Computed values

HgMnTe<sub>2</sub> (P-4m2, #115) by WC (remark: not the ground state; doubtful) -> average DOS within approximately ±0.2 eV of the Fermi level 0.110 states/eV per atom, near-E<sub>F</sub> spin polarization 8.21 %
TiRuO<sub>3</sub> (Cc, #9) by r2SCANh -> calculated smallest direct gap 1.657 eV
CuAl2B6 (R-3m) by r2SCAN -> formation energy 0.05 eV atom⁻¹
Fe<sub>2</sub>CoPd (Pmmm, #47), (010)-plane biaxial strain: -1.5% by PBEsol -> net spin moment 1.91 μ_B/atom
InAlO<sub>3</sub> (P6<sub>3</sub>/mmc, #194), at the lattice parameters of InGaO<sub>3</sub> by HSE06 -> calculated energy gap 3.55 eV
HfZrO4 (Cmmm), -3% biaxial strain in the (001) plane, other dimensions held by PBEsol -> static dielectric constant 28.2 [measured: Hf0.5Zr0.5O2 (alloy, mixed orthorhombic/tetragonal): static permittivity 61 (298 K, 10 nm ALD film, oxygen-deficient (0.1 s ozone dose), 1 kHz, zero bias, small-signal capacitance)]
MgGeO<sub>2</sub> (Amm2, #38) by rev-vdW-DF2 -> formation energy -1.85 eV atom⁻¹
Al2B4N5Sb (Cm) by r2SCAN (remark: doubtful: the cells may differ in a second way, such as a distortion that only some of them made, so their differences needn't come from the stated change) -> average DOS within approximately ±0.4 eV of the Fermi level 0.080 states/eV per atom
zinc-blende aluminum arsenide (F-43m, #216), (110)-plane biaxial strain: -4.5% by HSE06@PBE -> calculated smallest direct gap 2.663 eV [measured: unstrained AlAs (zincblende, F-43m): smallest direct gap 3.14 eV (300 K, transmission)]
AuCu<sub>2</sub> (P-3m1, #164) by PBEsol -> electronic density of states at the Fermi level N(E<sub>F</sub>) 0.297 states/eV per atom, average band velocity magnitude at E<sub>F</sub> 10.37 10⁵ m/s
Sc<sub>5</sub>AlN<sub>6</sub> (C2/m, #12), (001)-plane biaxial strain: +1% by SevenNet-0 (machine-learned potential) -> elastic strain energy 2.521 meV per atom, average in-plane normal stress (+ tensile, − compressive) 3.559 GPa
zinc-blende gallium phosphide, -2% strain applied along the [110] axis by r2SCAN -> lowest zone-centre optic mode frequency (negative when imaginary) 361.1 cm^-1